Computed values

We ran r2SCAN ΔSCF on r2SCAN+rVV10 geometries on a surface Ru atom (bonded to 6 Al and 4 Ru, and to 3 C and Ru of the adsorbate; 0.4 Å above the adsorbate-free surface's top heavy atom) beside reacted (benzene)(1,3-cyclohexadiene)ruthenium (split into C12H13Ru (on Al and Ru) and H (on Ru)) on pristine RuAl(110) (adsorption density 1.00 nm⁻²) (remark: its lab check passed, but had no case like this; other products may be lower) and found that its core-level Ru 3d5/2 binding-energy shift (relative to the substrate's own line) is 0.68 eV, its initial-state part of the Ru 3d5/2 shift (relative to the substrate's own line) is 0.67 eV and its final-state (screening) part of the Ru 3d5/2 shift (relative to the substrate's own line) is 0.01 eV.